Computed values

- MgO in Fm-3m, Zn on Mg's site, charge +1, spin 1/2, about D2h symmetry, nucleus: Mg with 6 O at 2.06 to 2.23 Å, 2.23 Å from the atom with the most spin, mean of 2 alike: PBEsol on HSE06 geometries (remark: not a gapped ground state in this method; the isotropic part lacks core polarization) isotropic ²⁵Mg hyperfine coupling a 0.57 MHz, axial ²⁵Mg hyperfine coupling b (A∥ = a + 2b) -0.20 MHz